SCAN gives tetragonal LaVO4 in I41/a, tetragonal (pressurized to 1.5 GPa) (remark: doubtful: it includes the strain energy of another functional's geometry) an enthalpy relative to the I41/amd phase of -9.240 meV atom⁻¹.